According to CCSD(T)//ωB97X-D3(BJ), formation of the SH⁺ fragment ion via e⁻ + Se(SH) → Se + SH⁺ + 2e⁻ in the gas phase (remark: not checked against measurements) has a thermochemical threshold at 0 K of 12.94 eV.

At the PBE0-D3(BJ)//ωB97X-D3(BJ) level, the gas-phase reaction e + AlH₂(OH) → OH⁺ + AlH₂ + 2e (remark: not checked against measurements) shows a thermochemical threshold at 0 K of 18.25 eV.

According to ωB97M-V//ωB97X-D3(BJ), the loss of Br⁻ from BiBr₂ on gas-phase electron attachment to leave neutral BiBr (remark: not checked against measurements) has a thermochemical threshold at 0 K of -1.04 eV.

At the CCSD(T)//ωB97X-D3(BJ) level, the electron-induced breakup of a free RhHCl₂ molecule into structurally rearranged RhHCl⁺, a neutral chlorine atom and 2 outgoing electrons (remark: not checked against measurements; a large triples correction; a ground state's spin is unsure) shows a thermochemical threshold at 0 K of 11.04 eV.

At the PBE0-D3(BJ)//ωB97X-D3(BJ) level, the gas-phase dissociative electron attachment e⁻ + WCl6 → WCl5⁻ + Cl (remark: not checked against measurements) shows a thermochemical threshold at 0 K of -1.12 eV.

According to B2GP-PLYP-D3(BJ)//ωB97X-D3(BJ), the gas-phase dissociative electron attachment e⁻ + MoCl2(NCMe) → MoCl2⁻ + MeCN (NCMe: acetonitrile) (remark: not checked against measurements) has a thermochemical threshold at 0 K of -0.50 eV.

At the B2GP-PLYP-D3(BJ)//ωB97X-D3(BJ) level, the gas-phase dissociative electron attachment e⁻ + CMe4 → tBu + CH3⁻ (parent molecule: neopentane) (remark: not checked against measurements) shows a thermochemical threshold at 0 K of 3.60 eV.

According to PBE0-D3(BJ)//ωB97X-D3(BJ), dissociative electron attachment to gas-phase Bi(OH)₃ forming OH⁻ and Bi(OH)₂ (remark: not checked against measurements) has a thermochemical threshold at 0 K of 1.71 eV.

According to r²SCAN-D4//ωB97X-D3(BJ), the gas-phase dissociative ionization e⁻ + SnH2Et → SnHEt + H⁺ + 2 e⁻ (remark: not checked against measurements) has a thermochemical threshold at 0 K of 15.74 eV.

According to r²SCAN-D4//ωB97X-D3(BJ), H-atom loss on electron ionization of gaseous NH₂Cl (products: NHCl⁺ + H + 2 e⁻) (remark: not checked against measurements; a ground state's spin is unsure) has a thermochemical threshold at 0 K of 13.99 eV.

At the CCSD(T)//ωB97X-D3(BJ) level, the gas-phase ion-pair formation e⁻ + Et2O → CH3CH2OCH2CH2⁺ (rearranged) + H⁻ + e⁻ (parent molecule: diethyl ether) (remark: not checked against measurements) shows a thermochemical threshold at 0 K of 9.43 eV.

According to CCSD(T)//ωB97X-D3(BJ), the gas-phase dissociative ionization e⁻ + MnH(CO)3 → MnH(CO)2⁺ + CO + 2 e⁻ (remark: not checked against measurements; a large triples correction; a ground state's spin is unsure; spin-contaminated) has a thermochemical threshold at 0 K of 7.50 eV.

At the r²SCAN-D4//ωB97X-D3(BJ) level, the gas-phase dissociative electron attachment e⁻ + Mn(MeCp)(CO) → Mn(CO) + MeCp⁻ (remark: not checked against measurements; a ligand is only loosely held, with no true bond) shows a thermochemical threshold at 0 K of 2.33 eV.

According to r²SCAN-D4//ωB97X-D3(BJ), the gas-phase dissociative ionization e⁻ + InMe2(OSiH3) → InMe(OSiH3)⁺ + CH3 + 2 e⁻ (remark: not checked against measurements) has a thermochemical threshold at 0 K of 9.21 eV.

At the r²SCAN-D4//ωB97X-D3(BJ) level, the gas-phase dissociative ionization e⁻ + AlMe2(NEtMe) → AlMe2⁺ + NEtMe + 2 e⁻ (remark: not checked against measurements) shows a thermochemical threshold at 0 K of 10.00 eV.

According to r²SCAN-D4//ωB97X-D3(BJ), the gas-phase dissociative ionization e⁻ + InMe(NHMe) → InMe⁺ + NHMe + 2 e⁻ (remark: not checked against measurements) has a thermochemical threshold at 0 K of 8.58 eV.